At the ωB97M-V//r2SCAN+rVV10 level, the reaction O-H* + AlMe3 → O-AlMe2* + CH4 (AlMe3 = trimethylaluminium) at a full inhibitor layer of acetic acid (bound by AcOH + OH* → C2H3O2* + H2O; 3.4 per nm²), less one molecule per cell, on a-SiO2 with a surface OH coverage of 4.1 per nm² (1.45 nm² surface unit cell) (remark: not checked against measurements; one patch of a glass that a learned potential made; the slab has a lower form) shows an ETS − E(separated reactants) of -0.32 eV, an activation energy Ea referenced to the adsorbed state of 0.79 eV, an increase in TS energy caused by the inhibitor, relative to the uninhibited surface, each at its best site of 0.40 eV, a ΔEr for forming the adsorbed products from the non-interacting reactants of -2.16 eV and a reaction energy from the separated reactants to the separated products of -2.01 eV.